Calculated properties

* wurtzite ZnO (P6_3mc), oxygen-site silicon: r2SCAN shortest Si–O bond length, q = +6 1.63 angstrom, magnitude of the Si displacement from its lattice site for defect charge +6 2.68 angstrom, magnitude of the Si displacement from its lattice site for defect charge +4 2.76 angstrom, magnitude of the Si displacement from its lattice site for defect charge +2 2.97 angstrom
* rhombohedral LaAlO3 (R-3c), Si on O's site: HSE06 shortest Si–O bond length, q = +6 1.60 angstrom, magnitude of the Si displacement from its lattice site for defect charge +6 2.20 angstrom, shortest Si–O bond length, q = +4 1.80 angstrom, magnitude of the Si displacement from its lattice site for defect charge +4 0.84 angstrom, shortest Si–O bond length, q = +2 1.74 angstrom, magnitude of the Si displacement from its lattice site for defect charge +2 0.61 angstrom
* ordered inverse spinel Zn2SnO4 (P4_122), tin-site silicon: DD-RSH-CAM (remark: this charge state isn't settled) shortest Si–O bond length, q = +2 1.72 angstrom, magnitude of the Si displacement from its lattice site for defect charge +2 0.28 angstrom, shortest Si–O bond length, q = 0 1.78 angstrom, magnitude of the Si displacement from its lattice site for defect charge 0 0.02 angstrom
* rhombohedral BaTiO3 (R3m), barium-site silicon: DD-RSH-CAM shortest Si–O bond length, q = +2 1.63 angstrom, magnitude of the Si displacement from its lattice site for defect charge +2 1.37 angstrom, shortest Si–O bond length, q = -1 1.78 angstrom, magnitude of the Si displacement from its lattice site for defect charge -1 1.07 angstrom
* alpha-NbO2 (I4_1/a), oxygen-site silicon, site 16f (3 × Nb, mean bond length 2.04 Å): DD-RSH-CAM (remark: this charge state isn't settled) shortest Si–O bond length, q = +6 1.66 angstrom, magnitude of the Si displacement from its lattice site for defect charge +6 1.74 angstrom, shortest Si–O bond length, q = +4 1.66 angstrom, magnitude of the Si displacement from its lattice site for defect charge +4 1.67 angstrom, shortest Si–O bond length, q = +1 1.71 angstrom, magnitude of the Si displacement from its lattice site for defect charge +1 1.53 angstrom